formula & space group & functional & maximum n-type thermoelectric figure of merit at 300 K using the computed κ_L \\
\hline
Ag2CdSiTe4 & I-42m & derived from AMSET without the carriers' screening of phonons (r2SCAN's bands fitted to HSE06's, with spin-orbit coupling), and from the phonons' Boltzmann equation (r2SCAN+rVV10) & 0.163 \\
Ba3CeTe7 & Imm2 & derived from AMSET without the carriers' screening of phonons (r2SCAN's bands fitted to HSE06's, with spin-orbit coupling), and from the phonons' Boltzmann equation (r2SCAN+rVV10) & 0.4732 \\
Cd2Si2AsP3 & C2 & derived from AMSET without the carriers' screening of phonons (r2SCAN's bands fitted to HSE06's, with spin-orbit coupling), and from the phonons' Boltzmann equation (r2SCAN) & 0.0207 \\
Ag2InAlTe4 & I-4 & derived from AMSET without the carriers' screening of phonons (r2SCAN's bands fitted to HSE06's, with spin-orbit coupling), and from the phonons' Boltzmann equation (r2SCAN+rVV10) & 0.087 \\
ZnBe2Te3 & Cc & derived from AMSET without the carriers' screening of phonons (r2SCAN's bands fitted to HSE06's, with spin-orbit coupling), and from the phonons' Boltzmann equation (r2SCAN+rVV10) & 0.0273 \\
Cd2OS & I-42d & derived from AMSET without the carriers' screening of phonons (r2SCAN's bands fitted to HSE06's, with spin-orbit coupling), and from the phonons' Boltzmann equation (r2SCAN) & 0.0129 \\
Zn2Si2BiAs3 & C2 & derived from AMSET without the carriers' screening of phonons (r2SCAN's bands fitted to HSE06's, with spin-orbit coupling), and from the phonons' Boltzmann equation (r2SCAN) & 0.0296 \\
LiAlTe2 & I-42d & derived from AMSET without the carriers' screening of phonons (r2SCAN's bands fitted to HSE06's, with spin-orbit coupling), and from the phonons' Boltzmann equation (r2SCAN) & 0.0368 \\